PBEsol predicts that HfTiNi<sub>2</sub>Si<sub>2</sub> (space group R3m, rhombohedral) has a V/N of 14.8 Å³ per atom.
MACE-MPA-0 (machine-learned potential) predicts that WTe<sub>3</sub>O<sub>12</sub> (space group R-3, rhombohedral) has a V/N of 12.4 Å³ per atom.
r²SCAN+D3(BJ) predicts that InAl<sub>4</sub>GaTe<sub>3</sub>Se<sub>3</sub> (space group Cm, monoclinic) has a V/N of 29.2 Å³ per atom.
PET-MAD-S 1.6 (machine-learned potential) predicts that CaMg<sub>2</sub>CdTe<sub>2</sub>Se<sub>2</sub> (space group I4/mmm, tetragonal) has a V/N of 25.7 Å³ per atom.
r2SCAN gives Pt<sub>6</sub>Ni<sub>5</sub>Zn (space group Immm, orthorhombic) (remark: doubtful) a V/N of 13.3 Å³ per atom.
r2SCAN gives Sn2Ge3C (space group Cm) a V/N of 22.2 Å³ per atom.
r2SCAN gives Si<sub>11</sub>Ge (space group C2, monoclinic) a V/N of 18.5 Å³ per atom.
r2SCAN gives MgBeSn<sub>2</sub>As<sub>4</sub> (space group I-4, tetragonal) a V/N of 24.8 Å³ per atom.
PBEsol predicts that SrMgAg (space group Pnma) has a V/N of 26.8 Å³ per atom.
r2SCAN predicts that Sc<sub>3</sub>Au<sub>3</sub>ZnSn<sub>2</sub> (space group Amm2, orthorhombic) has a V/N of 19.9 Å³ per atom.
EAM (force field) gives Fe<sub>4</sub>Pd<sub>2</sub>Pt<sub>3</sub> (space group Fmm2, orthorhombic) a V/N of 13.1 Å³ per atom.
MACE-MPA-0 (machine-learned potential) gives Ti<sub>3</sub>Fe<sub>3</sub>AsP<sub>2</sub> (space group P-62m, hexagonal) a V/N of 12.6 Å³ per atom.